Simulation summary

ordered SnS1.5Se0.5 [P3m1, trigonal], [11-20]–[1-100] shear strain: +1.5% by MACE-MPA-0+D3(BJ) (machine-learned potential) => energy relative to the unstrained cell 0.674 meV/atom, shear stress 0.616 GPa
Pt3NiAl4 [R3], -1% uniaxial strain along [1-100] by GGA-PBEsol => energy relative to the unstrained cell 0.943 meV/atom, uniaxial stress, positive in tension -2.170 GPa
Sn3SiGe4 [Cm], +1% biaxial strain in the (001) plane by r²SCAN => energy relative to the unstrained cell 1.813 meV/atom, mean in-plane stress, positive in tension 1.089 GPa
Ga6SbBi5 [Pmm2], +2.4% uniaxial strain along [100] by MACE-MPA-0 (machine-learned potential) => energy relative to the unstrained cell 2.986 meV/atom, uniaxial stress, positive in tension 1.215 GPa
niobium oxide arsenate (NbAsO5) [P4/nmm, tetragonal], uniaxial strain ε = -2% along [110] by MACE-MPA-0+D3(BJ) (machine-learned potential) => energy relative to the unstrained cell 2.306 meV/atom, uniaxial stress, positive in tension -2.701 GPa
cubic BaSnO3 [Pm-3m], +0.75% uniaxial strain along [110] by PBE+rVV10L => energy relative to the unstrained cell 0.510 meV/atom, uniaxial stress, positive in tension 1.706 GPa
YCd4PO4 [P4/mmm], +2.4% biaxial strain in the (001) plane by r²SCAN => energy relative to the unstrained cell 12.76 meV/atom, mean in-plane stress, positive in tension 4.944 GPa
La3YO6 [P3m1, trigonal], (0001) biaxial strain, ε = -0.5% by PET-MAD-S 1.6 (machine-learned potential) => energy relative to the unstrained cell 0.629 meV/atom, mean in-plane stress, positive in tension -1.281 GPa
Ga5AlN6 [P31m], +1.5% biaxial strain in the (0001) plane by GGA-PBEsol => energy relative to the unstrained cell 6.447 meV/atom, mean in-plane stress, positive in tension 6.141 GPa
BaPbO3 [Imma], -1% uniaxial strain along [100] by PET-OMat-S+D3(BJ) (machine-learned potential) => energy relative to the unstrained cell 0.761 meV/atom, uniaxial stress, positive in tension -1.509 GPa
Sn3Ge4SeTe6 [Cm, monoclinic], under biaxial strain of -3% in the (001) plane, other dimensions fixed by GGA-PBEsol => energy relative to the unstrained cell 16.37 meV/atom, mean in-plane stress, positive in tension -3.313 GPa
MgGeNP [P3m1, trigonal], uniaxial strain ε = +1% along [11-20] by PET-OMAD-S+D3(BJ) (machine-learned potential) => energy relative to the unstrained cell 0.670 meV/atom, uniaxial stress, positive in tension 1.379 GPa